| Compound | Case | Functional | Remark | Result |
|---|---|---|---|---|
| a free-standing (010) film of 8 cation layers cut from polar orthorhombic (Pca21) HfO2 | polar axis c, with 2 × (O replaced by 2 F) on each face per 26 Å² cell | r²SCAN+rVV10 | not checked against measurements | change from the bulk in the spacing between cation layers 1 and 2 (counted from the surface, mean of both faces) 9.1 %; change from the bulk in the spacing between cation layers 2 and 3 (counted from the surface, mean of both faces) -1.3 %; change from the bulk in the spacing between cation layers 3 and 4 (counted from the surface, mean of both faces) 1.1 %; change from the bulk in the spacing between cation layers 4 and 5 (counted from the surface, mean of both faces) -0.2 % |
| reaction CoCp2(g) + 5 H2(g) → Co(s) + 2 CH3CHCH2(g) + 2 C2H4(g) | - | rev-vdW-DF2 | this method missed its lab check, putting depositions too far uphill | electronic reaction energy -2.02 eV; reaction free energy with each gas at 1 bar (200 °C) -0.68 eV; reaction free energy with each gas at 1 bar (300 °C) -0.57 eV; reaction free energy with each gas at 1 bar (400 °C) -0.44 eV |
| the reaction IrO(hfac)* → Ir(hfac)* + O* on Ir(111) | hfac: hexafluoroacetylacetonate | harmonic transition-state theory on optB88-vdW//rev-vdW-DF2 | the same calculation in rev-vdW-DF2 missed its lab check on barriers | log10 of the forward rate constant in s⁻¹ (200 °C) 7.4; log10 of the forward rate constant in s⁻¹ (300 °C) 8.6; log10 of the forward rate constant in s⁻¹ (400 °C) 9.5; log10 of the backward rate constant in s⁻¹ (300 °C, per site at unit coverages) 6.7 |
| 2H-WS<sub>2</sub> (P63/mmc) doped on the W site to Nb/(Nb + W) = 12.5% (2.3×10²¹ cm⁻³) | layered bulk, neutral dopants in a periodic supercell, undoped r2SCAN+rVV10 lattice parameters, without SOC | r²SCAN on r²SCAN+rVV10 geometries | the same calculation in HSE06 missed its lab check | calculated change in the band gap (undoped host with as many holes in jellium) 0.021 eV; optical effective mass (undoped host with as many holes in jellium) 0.862 m_e; unscreened plasma energy (undoped host with as many holes in jellium) 1.92 eV |
| gas-phase reaction Al(CH3)3 + Si(OH)3(Si(OH)3) → Al(Si(OH)3)(CH3)2 + Si(OH)3(CH3) | second reactant: a molecular model of an oxygen vacancy, which is an Si-Si bond; surface modeled: silica | ωB97M-V//ωB97X-D3(BJ) | not checked against measurements; the pair has a much lower bound form, so the molecule may stay on the site instead | reaction enthalpy at 298 K -6.8 kJ/mol; Gibbs energy of reaction at 100 °C and 1 bar -21.0 kJ/mol; Gibbs energy of reaction at 200 °C and 1 bar -24.7 kJ/mol; Gibbs energy of reaction at 300 °C and 1 bar -28.3 kJ/mol; Gibbs energy of reaction at 400 °C and 1 bar -31.9 kJ/mol |
| non-crystalline In–Ga–Zn oxide with [In]:[Ga]:[Zn] = 1:2:1 | O atom (bonded to 2 In and 1 Ga; 3.71 Å from the defect) at an O vacancy (charge +2; the missing O was bonded to 1 In and 2 Ga; nearest metals In at 1.8 Å, Ga at 1.9 Å, Ga at 2.2 Å, Ga at 3.5 Å and Zn at 3.7 Å) | r²SCAN | such values missed their lab check; a learned potential made the glass; includes a lasting rearrangement of the glass | quadrupole coupling C_Q of ¹⁷O 5.09 MHz; field-gradient asymmetry η 0.46 |
| breaking of the Ga-N bond in a cluster model of GaN, GaCl<sub>2</sub>(H<sub>2</sub>O)-NH<sub>2</sub>, on reaction with HBr in the aqueous phase | 1 M pre-complexed etchant, +3 explicit H2O, new metal-ligand bond forms first | r²SCAN-D4/SMD//B3LYP-D4 | this method missed its lab check; the metal has fewer neighbors than in many solids, so may react far more easily than its film; the metal may hold too few waters; ωB97M-V's barriers on metals are below measured ones | Gibbs energy barrier at 25 °C (largest rise from the reactants or any minimum reached first) 48.1 kJ/mol; log10 of the Eyring rate per bond in s⁻¹ (25 °C, 1 mol/L of preassociated etchant) 4.4 |
| H interstitial in amorphous In-Ga-Zn-O (In:Ga:Zn = 2:1:3) | mean over samples | DD-PBE0 | a learned potential made the glass; the activation energy is too high, to judge by measurements | long-range migration barrier from the deepest site (charge +1) 1.38 eV |
| C vacancy near the interface of SiO2 on 4H-SiC(11-20) | in 4H-SiC, 2.2 Å from interface 2, site coordinated by 4 Si | HSE | one site in one model; the defect moves or rebonds away from this site; a charge may be bound only by the small cell | net spin moment (charge state -1) 1 μB; shortest distance across the vacancy, Si-Si (charge state -1) 3.09 Å; largest Hirshfeld spin of one atom, on Si (charge state -1) 0.07 μB |
| beryllium interstitial in amorphous Al<sub>2</sub>O<sub>3</sub> | ground-state site in each structural model, averaged over models | PBEsol on r²SCAN geometries | not checked against measurements; a learned potential made the glass; charge or spin leaves the guest in some cells; a charge between them is left out, as it didn't stay on the guest | transition level above valence band (+2/0) 3.07 eV |
| low quartz (SiO<sub>2</sub>) | N interstitial (N<sub>i</sub>), charge 0, spin 1/2, about C1 symmetry, nucleus: Si with 3 O at 1.60 to 1.61 Å and 1 N at 1.74 Å, 2.41 Å from the atom with the most spin | DD-PBE0 on HSE06 geometries | - | net spin on the atom (in its Voronoi cell) 0.009 electrons |
| an isolated pair of neutral K and Kr atoms | lowest electronic state found, the interaction energy over the bare nuclei's repulsion | scalar-relativistic r²SCAN | not checked against measurements | screening function (2 Å apart) 0.00114; screening function (2.2 Å apart) 0.000645; screening function (2.4 Å apart) 0.000357; screening function (2.6 Å apart) 0.000196; screening function (2.8 Å apart) 0.000108; screening function (3 Å apart) 6.11e-05 |